Calculated properties

Within r²SCAN, PuCa₃Li₂O₆ in C2/m, No. 12 is found to have a m_e* at 10° from the ab-plane normal of 14 m_0 and a b-axis electron effective mass of 17 m_0.

C₁₁H₁₉NO₅ in P2₁, No. 4 was studied in r2SCAN+rVV10, where its b-axis electron effective mass equals 14 m_0, its electron effective mass m_e* at 4° to [101] equals 16 m_0 and its electron effective mass m_e* at 22° to [101̄] equals 30 m_0.

C₁₁H₁₇ClO₂ in P1̄, No. 2 was studied in r2SCAN+rVV10, where its electron effective mass m_e* at 16° to [110] equals 2.6 m_0, its electron effective mass m_e* at 10° to [11̄0] equals 3.5 m_0 and its electron effective mass at 12° from the c axis equals 12 m_0.

Within r²SCAN, Rb3Tl3ZnF8 in R-3m is found to have a conduction-band effective mass parallel to the ab plane of 1.4 m_0 and a m_e*[001] of 10 m_0.

Within r²SCAN, Ti₂PbO₆ in C2/m, No. 12 is found to have an electron effective mass at 22° from the c axis of 0.42 m_0, a b-axis electron effective mass of 0.95 m_0 and a m_e* (22° from a*) of 1.3 m_0.

InAgI₂ in C2/m, No. 12 was studied in r2SCAN+rVV10, where its b-axis electron effective mass equals 0.32 m_0, its m_e* (5° from a*) equals 0.37 m_0 and its electron effective mass at 5° from the c axis equals 0.92 m_0.

Within r²SCAN, Ag₄NaF₅ in I4/m, No. 87 is found to have a conduction-band effective mass parallel to the ab plane of 0.49 m_0 and a m_e*[001] of 1.1 m_0.

Within r2SCAN+U, CrCoAgF₆ in P3̄1c, No. 163 is found to have a conduction-band effective mass parallel to the ab plane of 8.4 m_0 and a m_e*[001] of 5.5 m_0.